First-principles data

With DFT (PBEsol), we obtain for polar orthorhombic (Pca21) HfO2 with La on 6.25% of the cation sites and compensating vacancies on 1.56% of the O sites (clamped to the polar phase's (111) plane at +2% biaxial strain, in its own lowest orientation, one quasi-random Hf30La2O63 cell) (remark: not checked against measurements) an energy difference from the polar Pca2_1 film, E − E_film(Pca2_1) of 0.0 meV per formula unit.
Calculations on the polar Pca2₁ phase of HfO2 with 6.25 cat.% Gd and compensating vacancies on 1.56% of O sites (lattice-matched to the polar phase's (111) plane under -1% biaxial strain, own minimum-energy orientation, cation disorder from a single Hf30Gd2O63 SQS) with DFT (r2SCAN) (remark: not checked against measurements) yield an energy difference from the polar Pca2_1 film, E − E_film(Pca2_1) of 0.0 meV per formula unit.
Calculations on charge-compensated Y-doped tetragonal HfO2 (P42/nmc) with Y on 6.25% of cation sites and vacancies on 1.56% of O sites (lattice-matched to the polar phase's (001) plane under 0% biaxial strain, own minimum-energy orientation, cation disorder from a single Hf30Y2O63 SQS) with HSE06 on r2SCAN+rVV10 geometries (remark: the same calculation in r2SCAN+rVV10 missed its lab check; the tetragonal cell is distorted, and is tetragonal only on average) yield an energy difference from the polar Pca2_1 film, E − E_film(Pca2_1) of 40.2 meV per formula unit.
With HSE06 on r2SCAN+rVV10 geometries, we obtain for polar orthorhombic Hf0.5Zr0.5O2 (space group 29) with a cation-site Ti fraction of 12.5% (lattice-matched to the polar phase's (111) plane under -2% biaxial strain, own minimum-energy orientation, cation disorder from a single Hf14Zr14Ti4O64 SQS) (remark: not checked against measurements) an energy difference from the polar Pca2_1 film, E − E_film(Pca2_1) of -0.6 meV per formula unit.
With DFT (PBEsol), we obtain for charge-compensated Nd-doped tetragonal ZrO2 (P42/nmc) with Nd on 6.25% of cation sites and vacancies on 1.56% of O sites (lattice-matched to the polar phase's (111) plane under 0% biaxial strain, own minimum-energy orientation, cation disorder from a single Zr30Nd2O63 SQS) (remark: the same calculation in r2SCAN+rVV10 missed its lab check; the tetragonal cell is distorted, and is tetragonal only on average) an energy difference from the polar Pca2_1 film, E − E_film(Pca2_1) of -1.5 meV per formula unit.
Calculations on vacancy-compensated Be-doped HfO2 in the antipolar Pbca structure, 3.12% Be on cation sites, 1.56% V_O on O sites (lattice-matched to the polar phase's (111) plane under 0% biaxial strain, own minimum-energy orientation, cation disorder from a single Hf31BeO63 SQS) with DFT (PBEsol) (remark: not checked against measurements) yield an energy difference from the polar Pca2_1 film, E − E_film(Pca2_1) of -9.6 meV per formula unit.
Calculations on polar orthorhombic ZrO2 (space group 29) with a cation-site Sn fraction of 6.25% (lattice-matched to the polar phase's (111) plane under 0% biaxial strain, own minimum-energy orientation, cation disorder from a single Zr30Sn2O64 SQS) with DFT-LDA (remark: not checked against measurements) yield an energy difference from the polar Pca2_1 film, E − E_film(Pca2_1) of 0.0 meV per formula unit.
With DFT (r2SCAN), we obtain for charge-compensated Zn-doped tetragonal Hf0.5Zr0.5O2 (P42/nmc) with Zn on 3.12% of cation sites and vacancies on 1.56% of O sites (lattice-matched to the polar phase's (111) plane under +2% biaxial strain, own minimum-energy orientation, cation disorder from a single Zr16Hf15ZnO63 SQS) (remark: the same calculation in r2SCAN+rVV10 missed its lab check; the tetragonal cell is distorted, and is tetragonal only on average) an energy difference from the polar Pca2_1 film, E − E_film(Pca2_1) of 10.9 meV per formula unit.